Simulation summary

At the SevenNet-l3i5 (machine-learned potential) level, Lu$_2$FeO$_4$ (lutetium iron oxide) (space group I4/mmm, #139) shows a wavenumber of the lowest-lying optical phonon at the Brillouin zone centre (negative if imaginary) of -170.3 cm⁻¹.
According to LAK, TiW$_2$Al$_5$ intermetallic (space group P4/mmm, #123) (+1% axial strain along [110] at fixed cross-section) has an average DOS within approximately ±0.2 eV of the Fermi level of 0.510 states/eV per atom.
According to PBEsol, Co$_3$Cu$_3$Al$_2$ intermetallic (space group Amm2, #38) (ε$_{biax}$ = +0.75% in the (001) plane) has an average DOS within approximately ±0.2 eV of the Fermi level of 0.921 states/eV per atom, a spin polarization around the Fermi energy of -51.34 %, a largest local spin magnetic moment μ$_{spin}$ of 0.937 μ_B, a total energy per atom referenced to zero strain of 1.078 meV/atom and a direction-averaged in-plane stress σ$_{ip}$ (positive for tension) of 2.203 GPa.
At the MACE-MPA-0 (machine-learned potential) level, GaBiTe2 (space group R-3m) shows a ΔH$_f$ of -0.25 eV atom⁻¹.
According to PBEsol, CrMn$_3$S$_6$ (chromium manganese sulfide) (space group R-3, #148) has a V/N of 14.9 Å3/atom.
At the r²SCAN level, PdIn intermetallic (space group Cmcm, #63) (remark: doubtful) shows a mean carrier speed at the Fermi energy of 9.501 10⁵ m/s.
According to PBEsol, ZrTiTa$_2$N$_4$ (zirconium titanium tantalum nitride) (space group Pmm2, #25) (ε$_{biax}$ = -2% in the (001) plane) has a V/N of 10.2 Å3/atom.
According to N12, CdFeRh$_4$Al$_2$ intermetallic (space group P4/mmm, #123) has a ΔH$_f$ of -0.54 eV atom⁻¹.
At the EAM (force field) level, CoCu intermetallic (space group P-3m1, #164) (remark: without LO-TO splitting) shows a highest Γ-point phonon frequency of 264 cm⁻¹.
At the r²SCAN+D3(BJ) level, α-Bi$_2$SeO$_5$ (ε$_{biax}$ = +1.5% in the (010) plane) shows a d$_{max}$ from Se to its first coordination shell of 1.721 Å and a lattice strain Δd/d$_0$ of the (010) planes of -1.053 %.
At the MACE-MPA-0 (machine-learned potential) level, LaHfNbO$_6$ (lanthanum hafnium niobium oxide) (space group P312, #149) shows a ΔH$_f$ of -3.38 eV atom⁻¹.
According to PBEsol, Li6TaBiO8 (space group Fmm2) (-2% uniaxial strain along [010]) (remark: doubtful) has a hole conductivity effective mass (directional harmonic mean) of 2.496 mₑ.
According to r²SCAN, Hg2Tl4SeTe (space group P2/m) has an elastic Debye temperature θ$_D$ of 95.42 K.
At the HSE06 level, MgNb2B6 (space group P6/mmm) (remark: doubtful: it includes the strain energy of another functional's geometry) shows a ΔH$_f$ of -0.66 eV atom⁻¹.
At the PBEsol+DMFT level, NiAgCu$_6$ intermetallic (space group Pmm2, #25) (ε$_{biax}$ = -1% in the (010) plane) shows a largest persistent d-electron local moment in the paramagnet of 0.172 μ_B, a max. instantaneous d moment of 0.980 μ_B and a quasiparticle mass renormalization of 1.302.
At the PBEsol level, Ag$_{12}$Sn$_2$BiP (silver tin bismuth phosphide) (space group I4/mmm, #139) shows an average DOS within approximately ±0.4 eV of the Fermi level of 0.282 states/eV per atom.